compound  symmetry  case  measured  functional  remark  me* [mₑ]
KNbO3  Amm2  at 5 GPa  -  r2SCAN  -  0.48
rhombohedral Sn5GeN8  R-3m  -  -  AM05  -  0.10
cubic Cs2CaPbBr6  Fm-3m  -  -  r2SCAN  -  0.46
Li2O  Pnma  +1.5% uniaxial strain along [001]  -  r2SCAN  doubtful: the differences between the cells may be largely numerical noise or rounding  0.84
hexagonal BP  P63/mmc  +1.5% biaxial (0001) strain at constant perpendicular cell length  unstrained BP (zincblende, F-43m): electron mass 0.67 m_e (300 K)  HSE06  -  0.45
GeO2  I4/m  -  -  AM05  -  0.33
cubic RbCaH3  Pm-3m  +2.4% biaxial (001) strain at constant perpendicular cell length  -  HSE03  doubtful  0.49
orthorhombic InGa2Sc3N6  Amm2  -2% isotropic strain within the (001) plane  -  r2SCAN  -  0.14
demicheleite-(I) (BiSI)  Pnma  -  -  r²SCAN+D4  -  0.36
Cs2InH5  P4/mmm  -  -  BLYP  -  0.42
CaMg5As4  P-3m1  -  -  r2SCAN  -  0.38
Cs2NaYbCl6  Fm-3m  +2.4% biaxial strain in the (001) plane  -  PBEsol  -  0.38
orthorhombic CsNaPdSe2  Imm2  -  -  HSE06  -  0.58
rhombohedral Cd5HgSSe5  R3  -  -  PBEsol  -  0.04
LuInSe2  R3m  -  -  MGGAC  doubtful  0.80
La2O3  Pnma  -0.5% biaxial strain in the (100) plane  -  r2SCAN  -  0.82